Simulation summary

KNpH2F8 [No. 2] by r2SCAN+rVV10 -> magnetic moment 0.2 μB/atom
Y5ZrIn6 [No. 12] by r²SCAN -> magnetic moment 0.0 μB/atom
AcON [No. 12] by r²SCAN -> magnetic moment 0.0 μB/atom
LaCeH2I4 [No. 187] by r2SCAN+rVV10 -> magnetic moment 0.1 μB/atom
SrMnNiGe2 [I-4m2] by r²SCAN -> magnetic moment 0.7 μB/atom
Mn6OF11 [No. 38] by r2SCAN+U -> magnetic moment 0.5 μB/atom
KSr2F6 [Immm] by r²SCAN -> magnetic moment 0.1 μB/atom
Ce3Ru2In3 [No. 12] by r²SCAN -> magnetic moment 0.2 μB/atom
EuGeN2 [No. 122] by r²SCAN -> magnetic moment 1.8 μB/atom
Cs7Cu6F19 [No. 14] by r²SCAN -> magnetic moment 0.0 μB/atom
CsCuPaSe3 [No. 63] by r2SCAN+rVV10 -> magnetic moment 0.0 μB/atom
CaBiMnO5 [No. 14] by r2SCAN+U -> magnetic moment 0.2 μB/atom